Task: estimate the MS2 result for tetragonal Zr₂NbSi₂ (P4/mbm, tetragonal) (uniaxial strain ∥ [110]: -3.6%).
Answer: density of states within about 0.2 eV of the Fermi level 0.411 states/eV per atom

Task: estimate the GW (G0W0@r2SCAN) result for monoclinic SnIBr₂ (C2/m, monoclinic) (-3% (001) biaxial strain, out-of-plane dimension fixed).
Answer: calculated smallest direct gap 4.260 eV

Task: estimate the SevenNet-l3i5 (machine-learned potential) result for NiRu3Co2 (Amm2).
Answer: shear modulus (Hill average) 73.41 GPa, Young's modulus (Hill average) 199.5 GPa, Poisson's ratio (Hill average) 0.359, longitudinal speed of sound in a polycrystal 5.628 km/s, transverse speed of sound in a polycrystal 2.639 km/s and elastic Debye temperature 380.1 K

Task: estimate the TM result for trigonal CuCoRhF₆ (P312, trigonal) (moments aligned ↑↑↓).
Answer: largest spin moment on one atom 2.690 μB and energy relative to the parallel start -0.884 meV per Co atom

Task: estimate the MACE-MPA-0 (machine-learned potential) result for rhombohedral Co₃Cu₂ (R3̄m, rhombohedral) (remark: without LO-TO splitting).
Answer: highest zone-center phonon frequency 224 cm⁻¹

Task: estimate the HISS result for trigonal Na₂IrF₆ (sodium hexafluoroiridate(IV)) (P3̄1m, trigonal) (under 5 GPa).
Answer: volume 12.3 Å³ per atom

Q: What does PET-MAD-S 1.6 (machine-learned potential) give for Rh7Ag (Fm-3m) (+1.2% biaxial strain in the (001) plane)?
A: The volume is 14.2 Å³ per atom.

Q: What does PBEsol give for monoclinic Mg₂InAl₂ (P2/m, monoclinic)?
A: The density is 3.584 g/cm³, the mean distance to the nearest neighbour is 2.832 Å, the lattice constant a is 4.456 Å, the lattice constant b is 3.124 Å, the lattice constant c is 7.561 Å and the β of the conventional cell is 106.9 °.

Q: What does HSE06 give for orthorhombic Ag₂CdSiSeTe₃ (Aem2, orthorhombic) (Cm chemical order, 42% hetero-pairs)?
A: The formation energy is -0.32 eV per atom.

Q: What does PET-MAD-S 1.6+D3(BJ) (machine-learned potential) give for monoclinic BaLaBS₄ (C2/m, monoclinic)?
A: The shear modulus (Hill average) is 25.17 GPa, the Young's modulus (Hill average) is 64.11 GPa, the Poisson's ratio (Hill average) is 0.274, the longitudinal speed of sound in a polycrystal is 4.446 km/s, the transverse speed of sound in a polycrystal is 2.483 km/s and the elastic Debye temperature is 284.8 K.

Q: What does r2SCAN+rVV10 give for trigonal Sn₂ZrS₄Te₂ (P3̄m1, trigonal) (under 2 GPa)?
A: The volume is 24.6 Å³ per atom.

Task: estimate the PBEsol result for tetragonal Pd₂NiSiGe₂ (P4̄m2, tetragonal).
Answer: formation energy -0.37 eV per atom

Task: estimate the HSE12 result for ScV2B6 (P6/mmm).
Answer: elastic constant C33 484.9 GPa, elastic constant C44 267.2 GPa, Poisson's ratio (Hill average) 0.129, longitudinal speed of sound in a polycrystal 11.57 km/s, transverse speed of sound in a polycrystal 7.552 km/s and elastic Debye temperature 1221 K

Q: What does LDA give for Ti4Mo3 (C2/m) (+3% biaxial strain in the (100) plane) (remark: doubtful: the average over energy may be far from the value at the Fermi level itself, and can even change the other way)?
A: The density of states within about 0.2 eV of the Fermi level is 1.375 states/eV per atom.

Q: What does rVV10 give for monoclinic C₆H₃Br₃ (C2/c, monoclinic) (remark: doubtful)?
A: The mean electron effective mass is 1.22 electron masses.

Q: What does PBEsol give for tetragonal In₄SbSe₃ (I4/mmm, tetragonal) ((001) biaxial strain, ε = +1%)?
A: The volume is 25.5 Å³ per atom.